Computed values

formula & space group & case & functional & remark & result \\
\hline
Sr2ScTaO6 & P21/c & La on Sr's site & DFT-HSE06 & further charges may be stable & transition level above valence band (+1/0) 5.09 eV; transition level below conduction band (+1/0) 0.00 eV \\
orthorhombic Cu1 Hf1 Sc1 Se4 & Imma & antisite Hf on the Sc sublattice & r²SCAN with HSE06 band edges & further charges may be stable & transition level above valence band (+1/0) 0.58 eV; transition level below conduction band (+1/0) 0.01 eV \\
orthorhombic O2 Te1 & Fdd2 & O-site S & r²SCAN with HSE06 band edges & further charges may be stable & transition level above valence band (+4/0) 1.52 eV; transition level below conduction band (+4/0) 2.88 eV \\
zinc-blende BN & - & N vacancy & DFT-r2SCAN & v_N can rearrange into a lower defect & transition level above valence band (+3/+2) -0.15 eV; transition level above valence band (+2/+1) 0.11 eV; transition level above valence band (+1/0) 3.99 eV; transition level above valence band (0/-1) 4.18 eV \\